formula, symmetry, functional, volume [Å³ per atom]
Sr2ZrRuO6, I4/m, DFT (LDA), 13